{"formula": "amorphous In-Zn oxide (In:Zn = 2:1)", "case": "In atom (bonded to 6 O; 2.94 Å from the defect) at interstitial H (charge +1; as a hydroxyl; nearest metals Zn at 2.4 Å, Zn at 2.5 Å, In at 2.6 Å, In at 2.7 Å and In at 2.9 Å)", "xc": "HSE06 on r2SCAN geometries", "remark": "such values missed their lab check, which had only other elements; a learned potential made the glass", "quadrupole coupling C_Q of ¹¹⁵In [MHz]": -298}